- monoclinic indium vanadate (#12): r²SCAN+D3(BJ)-ATM formation energy per atom -2.3 eV per atom
- Sn2Ge8S2Te7Se (Pm): PBEsol average distance between Se and its 3 nearest neighbours 2.683 Å, average distance between Te and its 3 nearest neighbours 2.827 Å
- HfPdZn4 (P4/mmm), (101) surface, 11.5 Å film: HSE06 (remark: doubtful: it includes the strain energy of another functional's geometry) surface energy γ 1.5 J/m2
- TaRu5Al4 (P-1), neutral Al-on-Ru antisite (next to 6 Al, 6 Ru and 2 Ta), 30-atom cell, from the pure elements: r²SCAN ΔEf 0.5 eV
- Ba3Pt7Ga2 (C2/m): MACE-MPA-0 (machine-learned potential) arithmetic mean of the Voigt and Reuss shear moduli 38.75 GPa, Young's modulus (Voigt–Reuss–Hill average) 102.7 GPa, elastic stiffness coefficient c11 152.6 GPa, elastic stiffness coefficient c12 69.09 GPa, elastic stiffness coefficient c13 67.08 GPa, elastic stiffness coefficient c33 166.5 GPa
- WPt₅ (100) (#65), t_film = 7.8 Å: WC work function 5.2 eV
- Rb₂CaMgSb₂ (#115), neutral missing Sb atom (v_{Sb}), 24-site supercell: PBEsol (remark: doubtful) M_tot per cell 0.333 μB, largest local magnetic moment (spin contribution) 0.035 μB
- HfTi₄N₄ (001) (#87), t_film = 8.4 Å: rev-vdW-DF2 electronic DOS in a window of about ±0.2 eV centered on the Fermi energy 0.467 states/eV per atom
- InGaSTe, free-standing 2D crystal: HSE06 (remark: doubtful) electron affinity 4.2 eV
- Sr₂Au₄Ge₃Sb (#21), Sr-site La (La_{Sr}), 1 out of 6: r²SCAN electronic DOS in a window of about ±0.4 eV centered on the Fermi energy 0.355 states/eV per atom
- Ba₂InO₃Br (#129), neutral missing O atom (v_{O}) (next to 2 In), 28-atom supercell, referenced to the pure elements: r²SCAN ΔEf 4.3 eV
- YNi₄GaAl₂ (11-20) (#166), t_film = 4.0 Å: optPBE-vdW electronic DOS in a window of about ±0.2 eV centered on the Fermi energy 0.721 states/eV per atom